Computed values

a free-standing (001) film of 6 cation layers cut from polar orthorhombic (Pca21) ZrO2, polar axis c, with 2 × (O replaced by NH) on each face per 27 Å² cell, faces named by its polarization as cut / r2SCAN+rVV10 (remark: not checked against measurements; the film left that phase as it relaxed, and what it became depends on the search) / excess stress per face along the cell's 5.06 Å edge (positive if tensile): 0.45 N/m / excess stress per face perpendicular to the cell's 5.06 Å edge (positive if tensile): 7.26 N/m / magnitude of the shear excess stress per face along the cell's 5.06 Å edge: 3.52 N/m
t-Hf0.5Zr0.5O2 (110) slab in vacuum (P42/nmc, 2 cation layers), 3.6 × 3.6 × 5.2 Å cell setting, Hf/Zr ordered in alternate layers, 2 O removed per 26 Å² of each surface and 2 F added per atom removed / r2SCAN+rVV10 (remark: not checked against measurements; the film left that phase as it relaxed, and what it became depends on the search) / excess stress per face along the cell's 5.06 Å edge (positive if tensile): -0.61 N/m / excess stress per face perpendicular to the cell's 5.06 Å edge (positive if tensile): -2.37 N/m / magnitude of the shear excess stress per face along the cell's 5.06 Å edge: 0.00 N/m